First-principles data

According to DFT (r2SCAN), the (211) surface of CuAl2-type Ta2Ni (I4/mcm) (NSP calculation) has an E_surf of 2.8 J m⁻².

According to DFT (r2SCAN), the (100) surface of Lu2Hf (C2/m) has an E_surf of 1.1 J m⁻².

According to DFT (r2SCAN), the (001) surface of BaPr3Ni4 (P2/c) (NSP calculation) has an E_surf of 0.8 J m⁻².

At the DFT (r2SCAN) level, the (100) surface of Sr2Pd2In (C2/c) shows an E_surf of 0.7 J m⁻².

At the DFT (r2SCAN) level, the (010) surface of LiMgPd (Cmmm) shows an E_surf of 0.7 J m⁻².

At the DFT (PBE) level, the (110) surface of Y2RuPd (Fm-3m) shows an E_surf of 1.3 J m⁻².

According to r2SCAN+rVV10, the (0001) surface of TlPd2S3 (P-3m1) has an E_surf of 0.3 J m⁻².

According to DFT (r2SCAN), the (21-30) surface of Ir6Sn5B2 (P-62m) has an E_surf of 1.3 J m⁻².